DFT results

* double perovskite Cs2AgAsBr6: r2SCAN+rVV10 net magnetic moment 0.0 μB/atom
* Ti2NbAs (space group P42/mmc): r²SCAN net magnetic moment 0.0 μB/atom
* malayaite (CaSnSiO5): r2SCAN with spin-orbit coupling spin splitting at the valence edge in r2SCAN 0.000 meV, Rashba coefficient of the valence edge in r2SCAN 0.00 eV Å, spin splitting at the conduction edge in r2SCAN 0.000 meV, Rashba coefficient of the conduction edge in r2SCAN 0.00 eV Å, valley splitting of the valence edge in r2SCAN 0.000 meV
* HgZnCr2O8 (space group C2/m): r2SCAN+rVV10 net magnetic moment 0.0 μB/atom